PET-OMat-S (machine-learned potential) run on V₂IrC (space group R3m) finished: lowest q = 0 optical phonon frequency ν_opt (minus sign if imaginary) = 121.2 cm^-1
r2SCAN meta-GGA run on MoRh (space group P2/m), at the lattice parameters of NbRh finished: lowest q = 0 optical phonon frequency ν_opt (minus sign if imaginary) = 90.43 cm^-1
GGA-PBEsol run on AgTlSTe (space group I212121) finished: lowest q = 0 optical phonon frequency ν_opt (minus sign if imaginary) = 21.64 cm^-1
HSE06 hybrid DFT run on SrYScTe₄ (space group P2/m), (001)-plane biaxial strain: +2.4% finished: lowest q = 0 optical phonon frequency ν_opt (minus sign if imaginary) = 47.39 cm^-1
r2SCAN meta-GGA run on FeNbO₄ (iron(III) niobate) (space group Cmmm) (remark: not the ground state) finished: lowest q = 0 optical phonon frequency ν_opt (minus sign if imaginary) = -37.56 cm^-1
rVV10 run on MoO₂I₂ (space group C2/c), P = 6 GPa finished: lowest q = 0 optical phonon frequency ν_opt (minus sign if imaginary) = 49.65 cm^-1
PET-OMAD-S+D3(BJ) (machine-learned potential) run on TiSe2Br2 (space group C2/m), on the lattice of ZrSe2Br2 finished: lowest q = 0 optical phonon frequency ν_opt (minus sign if imaginary) = 58.81 cm^-1
r2SCAN meta-GGA run on In₂SnS (space group I4̄2d), (001)-plane biaxial strain: +1.5% finished: lowest q = 0 optical phonon frequency ν_opt (minus sign if imaginary) = 43.43 cm^-1
HSE06 hybrid DFT run on CaCu₄In (space group F4̄3m), ε_[001] = -0.75%, uniaxial finished: lowest q = 0 optical phonon frequency ν_opt (minus sign if imaginary) = 99.89 cm^-1
rVV10 run on ScSb₂Se₂S₂Br (space group C2/m), ε_[010] = -2%, uniaxial finished: lowest q = 0 optical phonon frequency ν_opt (minus sign if imaginary) = 47.08 cm^-1
HSE06+D3 run on MgSnO₂ (space group I4mm), (100)-plane biaxial strain: +1% finished: lowest q = 0 optical phonon frequency ν_opt (minus sign if imaginary) = 219.7 cm^-1
GGA-PBEsol run on PbZn2SeTe2 (space group Cm) finished: lowest q = 0 optical phonon frequency ν_opt (minus sign if imaginary) = 27.64 cm^-1, average electronic part of the relative permittivity = 9.517, isotropically averaged refractive index n(λ → ∞) = 3.085
HSE06 hybrid DFT run on Hf2SnSb3 (space group P-4m2), +2.25% biaxial strain in the (100) plane, other dimensions held finished: lowest q = 0 optical phonon frequency ν_opt (minus sign if imaginary) = 56.19 cm^-1
HSE06 hybrid DFT run on TaSi (space group Cmcm) finished: lowest q = 0 optical phonon frequency ν_opt (minus sign if imaginary) = 146.7 cm^-1
MACE-MPA-0 (machine-learned potential) run on TaRhRu₂ (space group I4̄m2) finished: lowest q = 0 optical phonon frequency ν_opt (minus sign if imaginary) = 95.48 cm^-1
r2SCAN meta-GGA run on In₆P₄SbAs (space group Cm) finished: lowest q = 0 optical phonon frequency ν_opt (minus sign if imaginary) = 35.82 cm^-1
r2SCAN meta-GGA run on SiSn (space group P-6m2), +1% biaxial strain in the (0001) plane finished: lowest q = 0 optical phonon frequency ν_opt (minus sign if imaginary) = 50.51 cm^-1, κl,avg (300 K) = 54.73 W/m-K, phonon thermal conductivity κph in the plane normal to c at 300 K = 59.05 W/m-K, lattice thermal conductivity κL along c at 300 K = 46.08 W/m-K, average lattice thermal conductivity of the isotopically pure crystal at 300 K = 64.61 W/m-K
PET-OMat-S+D3(BJ) (machine-learned potential) run on Rb₂TiCl₄Br₂ (space group I4/mmm), (001) in-plane biaxial strain of +2.4%, no out-of-plane cell relaxation finished: lowest q = 0 optical phonon frequency ν_opt (minus sign if imaginary) = 19.48 cm^-1
r2SCAN meta-GGA run on Hf2NbV5S12 (space group P1), +2.4% biaxial strain in the (001) plane finished: lowest q = 0 optical phonon frequency ν_opt (minus sign if imaginary) = 65.51 cm^-1
GGA-PBEsol run on Nb₂GaC (niobium gallium carbide) (space group R3m) finished: lowest q = 0 optical phonon frequency ν_opt (minus sign if imaginary) = 113.6 cm^-1
r2SCAN meta-GGA run on PbSnO₃ (lead metastannate) (space group R3̄), P = 6 GPa finished: lowest q = 0 optical phonon frequency ν_opt (minus sign if imaginary) = 98.29 cm^-1, average electronic part of the relative permittivity = 4.851, isotropically averaged refractive index n(λ → ∞) = 2.203, birefringence Δn (ne − no) = -0.039
SevenNet-l3i5 (machine-learned potential) run on CdHe₂HfF₆ (space group Fm3̄m) finished: lowest q = 0 optical phonon frequency ν_opt (minus sign if imaginary) = -168.3 cm^-1
vdW-DF3-opt2 run on In₂NP (space group P3m1) finished: lowest q = 0 optical phonon frequency ν_opt (minus sign if imaginary) = 37.97 cm^-1
r2SCAN meta-GGA run on RbBa2AgBr6 (space group R3) finished: lowest q = 0 optical phonon frequency ν_opt (minus sign if imaginary) = 33.97 cm^-1, average electronic part of the relative permittivity = 2.896, isotropically averaged refractive index n(λ → ∞) = 1.702, birefringence Δn (ne − no) = -0.013
Stillinger-Weber (force field) run on Cd₃Hg₂Se₂Te₃ (space group R3m) finished: lowest q = 0 optical phonon frequency ν_opt (minus sign if imaginary) = 27.20 cm^-1
r2SCAN meta-GGA run on CdHg₆Se₅Te₂ (space group R3m), at the lattice parameters of MgHg₆Se₅Te₂ finished: lowest q = 0 optical phonon frequency ν_opt (minus sign if imaginary) = 13.09 cm^-1
r2SCAN meta-GGA run on NbIr₄ (space group I4/m) finished: lowest q = 0 optical phonon frequency ν_opt (minus sign if imaginary) = 105.9 cm^-1
PET-OMat-S (machine-learned potential) run on LiCaAs (space group P6₃/mmc) finished: lowest q = 0 optical phonon frequency ν_opt (minus sign if imaginary) = 68.88 cm^-1
r2SCAN meta-GGA run on Mn₂FeSn (space group F4̄3m) (remark: doubtful) finished: lowest q = 0 optical phonon frequency ν_opt (minus sign if imaginary) = -97.27 cm^-1
GGA-PBEsol run on CdS (cadmium sulfide) (space group P6₃mc) finished: lowest q = 0 optical phonon frequency ν_opt (minus sign if imaginary) = 10.74 cm^-1
r2SCAN meta-GGA run on Sc2AgAl (space group P4/mmm), on the lattice of Sc2CuAl finished: lowest q = 0 optical phonon frequency ν_opt (minus sign if imaginary) = 135.9 cm^-1
GGA-PBEsol run on Pt₂Pd₂Cd (space group Immm) finished: lowest q = 0 optical phonon frequency ν_opt (minus sign if imaginary) = 66.99 cm^-1